β-Ga2O3 (C2/m), Be on Ga's site next to interstitial Li, charge +1, spin 1/2, on the Ga site with 4 O at a mean 1.84 Å, about Cs symmetry, nucleus: O with 4 Ga at 1.89 to 2.11 Å, 2.63 Å from the atom with the most spin, mean of 2 alike / r²SCAN on HSE06 geometries / ¹⁷O nuclear quadrupole coupling e²Qq/h: -2.20 MHz / net spin within the atom's Voronoi cell: 0.049 electrons
amorphous InGaZnO4 surface carrying 6.9 × 10¹⁴ OH/cm², band of the symmetric C-H stretch of CH3 bonded to Al (2 modes per cell) at the reacting site before the step O-H* + O-AlMe2* → (O)2AlMe* + CH4 (earlier: AlMe3 monomer binds at O-H and loses Me as CH4), cell area 1.2 nm² / r²SCAN+rVV10 (remark: such values missed their lab check in r2SCAN+rVV10; one small patch, and a learned potential made the glass; noisy force constants) / harmonic vibrational frequency (intensity-weighted average): 2979 cm^-1 / anharmonic wavenumber ν̃_anh (Morse approximation): 2850 cm^-1 / harmonic frequency with H replaced by D: 2140 cm^-1
reactant complex of the gas-phase ligand exchange InCl3 + Si(CH3)3(N(CH3)2) → In(N(CH3)2)Cl2 + SiCl(CH3)3, 2S+1 = 1 / ωB97X-D3(BJ) / silicon–chlorine distance for the bond that the reaction forms: 3.90 Å / MBO(Si–Cl) for the bond formed during the reaction: 0.02
breaking of the Nb-O bond in a cluster model of Nb2O5, NbO(OH)2-ONbO(OH)2, on reaction with HF2⁻ in the aqueous phase, 3 extra explicit H2O, [etchant] = 1 M, incoming ligand coordinates to the metal first / ωB97M-V/SMD//B3LYP-D4 (remark: this method missed its lab check; rough, as its top isn't a saddle; the metal has fewer neighbors than in many solids, so may react far more easily than its film; the metal may hold too few waters; ωB97M-V's barriers on metals are below measured ones; forms with a further bridge, which can be much lower, were left out) / log10 k (Eyring, per bond, k in s⁻¹, 25 °C, 1 M etchant): 3.9
HfO2(001) (monoclinic, clean surface), C atom (in C5HF6O2; bonded to O and 2 C, and to O of the surface) of reacted hexafluoroacetylacetone (enol) (split into C5HF6O2 (on Hf and O) and H (on O)), at a coverage of 0.95/nm² / HSE06 ΔSCF on r²SCAN+rVV10 geometries (remark: its lab check passed, but had no case like this; the surface is metastable, as it has a lower form; other products may be lower) / C 1s binding energy (referenced to the vacuum level of the adsorbate-free surface, calibrated to one measured line): 294.07 eV
tantalum trialuminide (TaAl3) (I4/mmm), D0₂₂, uniaxial tension along [100], other stresses relaxed / DFT-r2SCAN / E_strain at tensile strain ε = 1%: 1.1 meV per atom / E_strain at tensile strain ε = 2.5%: 6.8 meV per atom / E_strain at tensile strain ε = 5%: 26.6 meV per atom / E_strain at tensile strain ε = 7.5%: 58.2 meV per atom / E_strain at tensile strain ε = 10%: 99.5 meV per atom / E_strain at tensile strain ε = 12.5%: 148.4 meV per atom
gas-phase reaction V(CF3)Cl3 → VCl3 + CF3 / a collision-limit estimate on CCSD(T)//PBE0-D3(BJ) (remark: not checked against measurements; the program warned about an electronic state) / common logarithm of an upper bound on the high-pressure-limit rate constant in s⁻¹ at 200 °C: 0.9 / common logarithm of an upper bound on the high-pressure-limit rate constant in s⁻¹ at 300 °C: 4.1 / common logarithm of an upper bound on the high-pressure-limit rate constant in s⁻¹ at 400 °C: 6.3
a-GaZnO (Ga:Zn = 5:1), O atom (bonded to 3 Ga; to 4 Ga without the defect; 3.52 Å from the defect) at an O vacancy holding two H (charge +2; as one H on metal and a hydroxyl; the missing O was bonded to 3 Ga; nearest metals Ga at 1.6 Å, Ga at 2.6 Å, Ga at 3.0 Å, Ga at 3.3 Å and Ga at 3.3 Å) / DFT-r2SCAN (remark: such values missed their lab check; a learned potential made the glass) / ¹⁷O QCC (C_Q): 4.34 MHz / asymmetry parameter η of the electric field gradient tensor: 0.68
W(NtBu)2(NMe2)2 adsorbed on hydroxylated wurtzite ZnO(0001), with 5.6 bridging OH per nm², molecular adsorption, coverage 0.69 nm⁻² / HSE06-D3//r²SCAN+rVV10 (remark: not checked against measurements; the slab has an unscreened polarization field; a bond of the surface opens) / adsorption energy (negative if bound): -2.63 eV
Al(C2H5)2Cl adsorbed on Al-terminated Ni2Al3(10-11) / RPBE//rev-vdW-DF2 (remark: the same calculation in rev-vdW-DF2 missed its lab check) / adsorption energy E_ads (negative = bound): -0.88 eV / E_form using solid Al and CH4, HCl and H2 gases as references: 1.26 eV
zinc monosulfide (ZnS) (F-43m), Mg substituting for Zn at the Zn core of a 30° Shockley partial, Burgers vector 1/6⟨112⟩, line along ⟨110⟩, glide plane (111), core structure: glide set, unreconstructed, one defect per 15.2 Å of line / HSE06 on r²SCAN geometries (remark: the same calculation in r2SCAN missed its lab check in Si) / binding energy to the dislocation (positive = attractive) at a Fermi level 1.05 eV above the VBM: 0.08 eV / binding energy to the dislocation (positive = attractive) at a Fermi level 2.42 eV above the VBM: 0.12 eV
a-In–Ga–Zn–O with cation ratio In:Ga:Zn = 1:3:6, Zn atom (neighbours O at 1.89, 2.04 and 2.06 Å; H at 1.66 Å; nearest metal Zn at 2.68 Å; 1.66 Å from the defect) at an O vacancy holding one H (charge +1; as H on metal; the missing O was bonded to 4 Zn; nearest metals Zn at 2.0 Å, Zn at 2.0 Å, Zn at 2.9 Å, Zn at 2.9 Å and Zn at 3.3 Å) / r²SCAN ΔSCF (remark: not checked against measurements; a learned potential made the glass; without the cell's charged background, about 0.2 eV higher per unit of positive charge) / core-electron binding energy shift ΔCEBE of Zn 2p from the Zn mean in the defect-free film: 0.70 eV
gas-phase formation of Ti(C2H5)(CH3)Cl2 and Zn(C2H5)Cl from Ti(CH3)Cl3 and Zn(C2H5)2 via ligand exchange / transition-state theory with Eckart tunneling on r²SCAN-D4//ωB97X-D3(BJ) (remark: not checked against measurements; part of the path wasn't followed, so the barrier may be higher; overstated, as the saddle lies below the reactants) / log₁₀ of the second-order rate constant (cm³ molecule⁻¹ s⁻¹) in the infinite-pressure limit at 100 °C: -16.8 / log₁₀ of the second-order rate constant (cm³ molecule⁻¹ s⁻¹) in the infinite-pressure limit at 200 °C: -16.6 / log₁₀ of the second-order rate constant (cm³ molecule⁻¹ s⁻¹) in the infinite-pressure limit at 300 °C: -16.5 / log₁₀ of the second-order rate constant (cm³ molecule⁻¹ s⁻¹) in the infinite-pressure limit at 400 °C: -16.4
wurtzite AlN (P63mc), Ru on Al's site, charge -2, spin 3/2, about C3v symmetry, nucleus: Al with 4 N at 1.81 to 1.92 Å, 3.1 Å from the atom with the most spin, mean of 6 alike / DFT-HSE06 / aluminum-27 nuclear quadrupole coupling eQV_zz/h: -7.25 MHz / η_Q: 0.19 / net spin within the atom's Voronoi cell: 0.023 electrons / p-orbital spin population in the atom's PAW sphere: 0.001 electrons / N_d↑ − N_d↓ in the atom's PAW sphere: 0.004 electrons
a Ga vacancy near the interface of pseudomorphic Al0.5Ga0.5N on GaN(0001), 3.6 Å into the GaN from interface 1, the Ga face, (0001), of GaN against Al0.5Ga0.5N, at a site bonded to 4 N, Fermi level at the VBM of GaN, against α-Ga / DFT-r2SCAN (remark: one site in one model; the defect moves or rebonds away from this site; includes a wider rearrangement of the stack; not checked against measurements) / E^f (q = +4): 7.51 eV
4H-carborundum (P63mc), Si-site Be next to C-site Cl, 4H polytype, charge 0, spin 1/2, on the hexagonal site of C and the quasi-cubic site of Si, about C1 symmetry, nucleus: Si with 3 C at 1.83 Å, 1 Cl at 2.50 Å and 3 Si at 2.63 to 2.65 Å, with the most spin / PBEsol on HSE06 geometries (remark: the isotropic part lacks core polarization) / ²⁹Si a_iso: -79.4 MHz / axial spin-dipolar term b of the ²⁹Si A-tensor (A∥ = a_iso + 2b): -38.2 MHz
Be_i in amorphous Ni50Ta50, atom relaxed after insertion at the largest voids, unweighted mean over sites / DFT-r2SCAN (remark: not checked against measurements; a learned potential made the glass) / solution energy referenced to bulk Be: -0.13 eV / insertion energy at the transition state of the easiest hop, with respect to bulk Be: 1.14 eV
hexagonal gallium mononitride, Ga-site Mn next to interstitial F, charge +1, spin 1, about Cs symmetry, nucleus: N with 1 Mn at 1.91 Å and 3 Ga at 1.94 to 2.06 Å, 1.91 Å from the atom with the most spin / DD-PBE0 on HSE06 geometries (remark: may be spin-contaminated) / ¹⁴N isotropic hyperfine coupling constant: -3.07 MHz / dipolar hyperfine coupling T of ¹⁴N (A∥ = A_iso + 2T): -4.16 MHz / quadrupolar coupling constant C_Q for nitrogen-14: 2.28 MHz / net spin within the atom's Voronoi cell: -0.159 electrons
amorphous SiO2 with 4.1 OH per nm², reaction O-H* + O-SiMe(OMe)2* → (O)2SiMe(OMe)* + MeOH (later ligand exchange; following O-H* + SiMe(OMe)3 → O-SiMe(OMe)2* + MeOH; the grafted Si is bonded to one O of the surface), 1.45 nm² cell / r²SCAN+rVV10 (remark: one patch of a glass that a learned potential made) / lower limit of the transition-state imaginary vibrational frequency: 712 cm^-1
Ge(100)-(2×1) with one OH and one H coadsorbed on each dimer in a non-alternating arrangement along the row, surface Ge atom (bonded to 3 Ge, and to I of the adsorbate; 1.7 Å below the adsorbate-free surface's top heavy atom) beside reacted SiH2I2 (split into H3IO2Si (with H2O2 from the slab, with no bond to the surface), H (on Ge) and I (on Ge)), at a coverage of 0.78/nm² / PBEsol ΔSCF on r²SCAN+rVV10 geometries (remark: its lab check passed, but had no case like this; a 3p hole stands in for the 3d one; other products may be lower) / Ge 3d5/2 binding energy (referenced to the vacuum level of the adsorbate-free surface, calibrated to one measured line): 34.31 eV / binding energy offset of the germanium 3d5/2 photoemission peak from the substrate's own peak: 0.44 eV
alpha-aluminum(III) oxide (R-3c), interstitial Mo, charge +1, spin 1/2, about Ci symmetry, nucleus: Al with 6 O at 1.84 to 1.98 Å, 3.69 Å from the atom with the most spin, mean of 2 alike / DD-PBE0 on HSE06 geometries / net spin within the atom's Voronoi cell: 0.001 electrons
Hf0.5Zr0.5O2:Lu (6.25 cat%) in the monoclinic P21/c phase with compensating V_O on 1.56% of sites, epitaxially strained to the (111) plane of the polar phase at 0% biaxial strain, in its own lowest-energy orientation, single Hf15Zr15Lu2O63 SQS / HSE06 on r²SCAN+rVV10 geometries (remark: not checked against measurements; the monoclinic phase is strongly distorted) / energy referenced to the polar Pca21 film: 11.4 meV per formula unit
a-InZnO (In:Zn = 1:1), In atom (with a share of the trapped electrons; neighbours O at 2.14, 2.15 and 2.20 Å; nearest metal Zn at 2.71 Å; 1.45 Å from the defect) at an O vacancy (charge 0; the missing O was bonded to 1 In and 3 Zn; nearest metals In at 1.5 Å, Zn at 1.9 Å, Zn at 2.2 Å, Zn at 2.9 Å and Zn at 3.3 Å) / r²SCAN ΔSCF (remark: not checked against measurements; a learned potential made the glass) / core-electron binding energy shift ΔCEBE of In 3d from the In mean in the defect-free film: -0.28 eV
thermal ALD of ScSi on Sc/Si-terminated ScSi(010) (axes c < a < b) from ScCp3, then SiH3CH3, doses: 10 Pa for 2 s then 100 Pa for 10 s, with 5 s purges / a mean-field microkinetic model on rev-vdW-DF2 (worse than guessing on published processes) (remark: this model missed its lab check; the model has no silicide that is richer in Si; the precursor already loosens a ligand as it lands; the model has no sink for the precursor's carbon, so any that stays limits growth; no growth of ScSi, with solid SiC favoured; that may be false, as this functional puts deposition too far uphill) / net Sc deposition per ALD cycle at 100 °C: 0.00 atoms/nm² / net Sc deposition per ALD cycle at 200 °C: 0.00 atoms/nm² / net Sc deposition per ALD cycle at 300 °C: 0.00 atoms/nm² / net Sc deposition per ALD cycle at 400 °C: 0.00 atoms/nm²